DFT results

Ge-O bond-breaking step in the wet etch of GeF₃-OSi(OH)₃ (cluster model of Ge silicate) by aqueous HF with H₃O⁺, 3 further explicit waters, etchant at 1 mol/L, its parts already together, an alternative to the lowest path found, associative path
functional: r2SCAN-D4/SMD//B3LYP-D4
remark: this method missed its lab check; rough, as a constrained structure stands in for a saddle
Gibbs energy barrier at 25 °C (largest rise from the reactants or any minimum reached first): 37.8 kJ/mol

Si₀.₅Ge₀.₅(100) with Si–OH and Ge–H on every dimer, alternating between the two sides of the row, etch step (*GeH)(*Si)2Si(OH) + HF(g) + H2O(g) → (*GeH)(*Si)SiF(OH) + *SiH + H2O(g) (HF breaking the Si-Si back bond, with H2O as the proton's relay), at the Si that starts bonded to O at 1.66, Si at 2.35, Si at 2.36 and Ge at 2.47 Å, whose 2.35 Å bond breaks, 1.22 nm² cell
functional: r2SCAN+rVV10
remark: one random arrangement of the alloy; other bonds change too
zero-point correction to the activation barrier (from the adsorbed state): -0.13 eV
zero-point correction to the transition-state energy (relative to the separated reactants): 0.06 eV
zero-point correction to the reaction energy (from the separated reactants to the separated products): 0.03 eV

a single O adatom on Nb(110)
functional: RPBE
remark: not checked against measurements
adsorption energy from the free atom (negative if bound): -7.375 eV

an O vacancy holding one H in amorphous In-Si oxide (In:Si = 5:1), mean over 4 sites with 4 In around the site, Fermi level at the conduction band minimum, against ½O2 and ½H2
functional: HSE06
remark: a learned potential made the glass; not checked against measurements
formation energy (charge +1): 2.86 eV

monoclinic hafnia, V(O)-Ti(Hf) pair, in its lowest form at each charge
functional: DD-r2SCAN
remark: not checked against measurements
transition level above valence band (+1/0): 4.58 eV
pressure coefficient of the transition level's height above the valence band (+1/0): 2 meV/GPa
pressure coefficient of the transition level's depth below the conduction band (+1/0): 6 meV/GPa

4H-silicon carbide, Rh(C), 4H polytype, quasi-cubic (k) C site, charge -1, Rh relaxed off the site, no free-carrier scattering, 1e20 defects/cm³, averaged over directions
functional: r2SCAN + T-matrix and Boltzmann transport
remark: this method missed its lab check on dopants that give free carriers; the defect's scattering is probably a little low
lattice thermal conductivity at 300 K (free paths limited by boundaries to 20 nm): 22.9 W/(m K)
lattice thermal conductivity at 300 K (free paths limited by boundaries to 100 nm): 44.0 W/(m K)
lattice thermal conductivity at 300 K (free paths limited by boundaries to 1000 nm): 68.6 W/(m K)

cubic Ga₇AlAs₈ (F4̄3m), Zr(Al), an ordered alloy
functional: HSE06
remark: this method missed its lab check on levels
zero phonon line (hole capture at charge 0): 1.10 eV
relaxation energy (hole capture at charge 0): 0.08 eV
emission peak if radiative (hole capture at charge 0): 1.02 eV
emission width at 300 K (hole capture at charge 0): 0.15 eV

amorphous mixed oxide of indium, gallium and zinc in the atomic proportions 5:1:6, O atom (bonded to 2 In and 2 Zn at 1.93 to 2.19 Å), defect-free, quenched sample 6
functional: HSE06 on r2SCAN geometries
remark: such values missed their lab check; a learned potential made the glass
quadrupole coupling C_Q of ¹⁷O: 1.64 MHz

RhCl₂ on Al/Rh-terminated RhAl(110) with 5.9 preadsorbed AlCl per nm², 1.01 nm² cell
functional: r2SCAN+rVV10//rev-vdW-DF2
remark: the same calculation in rev-vdW-DF2 missed its lab check on clean surfaces; the layer rearranges into a higher form than its reference, and a lower one may exist; an adsorbed state may be short-lived
formation energy (against Rh(s), HCl(g) and H2(g)): 0.00 eV
change in adsorption energy from the clean surface (positive if weaker): 1.85 eV

orthorhombic Ni₂Si (dinickel silicide) (Pnma), solute Mg atoms, rich limits set by the pure elements or spontaneous vacancies, ignoring other compounds
functional: r2SCAN
remark: not checked against measurements; the whole cell distorts, so it may depend on the cell's size; this route is in doubt
equilibrium activation energy of diffusion as an interstitial, from its most stable site (Ni-rich): 5.66 eV
equilibrium activation energy of diffusion as an interstitial, from its most stable site (Si-rich): 4.81 eV

a-SiO₂ with 4.1 OH/nm², etch step (*O)3Si(OH) + HF(g) + H2O(g) → (*O)2SiF(OH) + *OH + H2O(g) (HF breaking the Si-O back bond, with H2O as the proton's relay), at a site where one Si atom starts bonded to O at 1.60, O at 1.63, O at 1.64, O at 1.64 Å, 1.45 nm² cell
functional: r2SCAN+rVV10
remark: one patch of a glass that a learned potential made; one site of one small amorphous model; the surface is metastable, as it has a lower form
length of the new Si-F bond in the product: 1.58 Å
length of the new O-H bond in the product: 0.96 Å

amorphous oxide of In and Zn in the atomic ratio 1:2, O atom (bonded to 1 In and 3 Zn; 3.69 Å from the defect) at interstitial H (charge +1; as a hydroxyl; nearest metals Zn at 2.2 Å, Zn at 2.5 Å, In at 2.6 Å, In at 2.6 Å and In at 2.8 Å)
functional: HSE06 on r2SCAN geometries
remark: such values missed their lab check; a learned potential made the glass
quadrupole coupling C_Q of ¹⁷O: 2.13 MHz

hydroxylated wurtzite ZnO(0001), with 5.6 bridging OH per nm², surface Zn atom (bonded to 3 O, and to Cl of the adsorbate; 1.3 Å below the adsorbate-free surface's top heavy atom) beside reacted SiH2Cl2 (split into ClH2Si (on O) and Cl (on Zn)), coverage 0.92 per nm²
functional: PBEsol ΔSCF on r2SCAN+rVV10 geometries
remark: its lab check passed, but had no case like this; the slab has an unscreened polarization field; the slab's own field lowers the top's lines by roughly 0.2 eV against the substrate's; its calibration, in a metal, may not carry over; other products may be lower
core-level Zn 2p3/2 binding energy (from the vacuum level of the adsorbate-free surface, calibrated to one measured line): 1024.37 eV

bare AlN(10-10), ordered monolayer of the thiol C4H10S (R-SH → RS* + H*, R = butyl, H* on a surface anion), 3.24 molecules per nm², 1 per cell
functional: optB88-vdW on rev-vdW-DF2 geometries
remark: not checked against measurements
reaction energy per molecule (from the uncoated surface and the gas, negative if favourable): -3.47 eV

perovskite (BaZrO₃)_8 cell with Ga occupying 1 and Nb occupying 1 of the Zr positions, lowest arrangement found, stress-free, space group C2/m, pseudocubic axes a ≤ b ≤ c
functional: PBEsol on r2SCAN+rVV10 geometries
remark: not checked against measurements; its symmetry isn't settled
mean Born effective charge of Ba along a: 2.75 e
mean Born effective charge of Ba along b: 2.75 e
mean Born effective charge of Ba along c: 2.77 e
mean Born effective charge of Zr along a: 6.14 e
mean Born effective charge of Zr along b: 6.14 e
mean Born effective charge of Zr along c: 6.14 e

InAlP2 (P-4m2) with Zn on 3.12% of the Al sites (3.4×10²⁰ cm⁻³), ordered alloy, periodic array of neutral dopants, at the undoped r2SCAN lattice, no spin-orbit coupling
functional: LAK on r2SCAN geometries
remark: not checked against measurements
number of free holes per dopant: 1